Simulation summary

Crystal  Case  Functional  Remark  Result
bare monoclinic HfO2(-111)  one impact of a neutral 25 eV O atom, incident along the normal, on a line that passes 0.80 Å from O 1.2 Å below the top and 1.59 Å from Hf 1.2 Å below the top, slab at 0 K, depths below the host's highest atom, negative above it  r²SCAN molecular dynamics  one trajectory, not a mean  kinetic energy of the slab (at 19.4 fs) 2.51 eV; kinetic energy of the slab (at 23.8 fs) 8.64 eV; kinetic energy of the slab (at 40.4 fs) 9.77 eV; kinetic energy of the slab (at 70.1 fs) 7.61 eV; kinetic energy of the slab (at 105.3 fs) 10.19 eV; kinetic energy of the slab (at 218.6 fs) 11.48 eV
hydrogen-terminated silicon (100) in the 2×1 reconstruction (one H at each end of every dimer)  one impact of a neutral 15 eV Ar atom, perpendicular incidence, impact site 0.1 Å from the centre of the largest hollow among the top atoms, path missing Si (1.2 Å below the top) by 1.91 Å and Si (2.5 Å below the top) by 0.15 Å, slab temperature 0 K, depth origin at the host's highest atom, increasing downward  r²SCAN molecular dynamics  one trajectory, not a mean  kinetic energy of the slab (at 50.3 fs) 2.92 eV; kinetic energy of the slab (at 59.1 fs) 5.07 eV; kinetic energy of the slab (at 142.7 fs) 2.14 eV; kinetic energy of the slab (at 268.1 fs) 2.95 eV; kinetic energy of the slab (at 382.5 fs) 3.89 eV; kinetic energy of the slab (at 448.5 fs) 4.91 eV